We ran r2SCAN meta-GGA on AuCu3-type Sn$_3$Y (Pm$\bar{3}$m, #221) (remark: not checked against measurements) and found that its Drude plasma frequency squared, (ħω_p,D)² is 59.5 eV².